{"compound": "Nb2Se3", "space_group": "P21/m", "method": "r²SCAN", "magnetic moment [μB/atom]": 0.00}
{"compound": "keithconnite (Pd20Te7)", "method": "r²SCAN+rVV10", "magnetic moment [μB/atom]": 0.00}
{"compound": "KCdScTe3", "space_group": "Cmcm", "method": "r²SCAN+rVV10", "magnetic moment [μB/atom]": 0.00}
{"compound": "Ag1 Be2 Ga1 Se4", "space_group": "I-42m", "method": "r²SCAN", "magnetic moment [μB/atom]": 0.00}
{"compound": "CrO2", "space_group": "Pnma", "experimental value": "CrO2 (tetragonal, P42/mnm): saturation moment per atom 0.667 μB (low temperature)", "method": "r²SCAN", "magnetic moment [μB/atom]": 0.67}
{"compound": "rocksalt lanthanum monophosphide", "method": "r²SCAN+rVV10", "magnetic moment [μB/atom]": 0.00}
{"compound": "Bi2 Ca1 O6", "space_group": "P-31m", "method": "r²SCAN", "magnetic moment [μB/atom]": 0.00}
{"compound": "P3 S4 Y8", "space_group": "C2/m", "method": "r²SCAN", "magnetic moment [μB/atom]": 0.00}
{"compound": "B2 Gd1 Ru3", "space_group": "P6/mmm", "method": "r²SCAN", "magnetic moment [μB/atom]": 1.08}
{"compound": "Al1 B2 W2", "space_group": "Cmmm", "method": "r²SCAN", "magnetic moment [μB/atom]": 0.00}
{"compound": "Ga1 In2 S4", "space_group": "Fd-3m", "method": "r²SCAN", "magnetic moment [μB/atom]": 0.00}
{"compound": "Ca3GaAs3", "space_group": "Pnma", "method": "r²SCANh", "magnetic moment [μB/atom]": 0.00}
{"compound": "Ag2 Ge1 Mg1 Te4", "space_group": "I-42m", "method": "r²SCAN", "magnetic moment [μB/atom]": 0.00}
{"compound": "Ge1 Mo1 Sc1", "space_group": "Pnma", "method": "r²SCAN", "magnetic moment [μB/atom]": 0.00}
{"compound": "In1 N2 Zr4", "space_group": "Cmcm", "method": "r²SCAN", "magnetic moment [μB/atom]": 0.00}
{"compound": "Au1 Pd2 Ti2", "space_group": "Cmcm", "method": "GGA-PBEsol", "magnetic moment [μB/atom]": 0.00}